Formula, Space group, System, Functional, Remark, Change in rigid work of separation per S atom relative to the pure crystal [eV], Theoretical cohesive strength for rigid-block separation [GPa], Relative shift of the maximum traction from the pure-crystal value [%]
hexagonal Al1 N1, "P6_3mc, no. 186", "decohesion at a (10-10) layer of sulfur atoms substituting for nitrogen, wurtzite-type, 1 S per 4 planar primitive cells (1.62 at./nm²), electrically neutral cell, fracture through the 1.79 Å gap between atomic planes, Al and N in the outermost layer of each face", r2SCAN meta-GGA, not checked against measurements, -3.65, 40.3, -9.6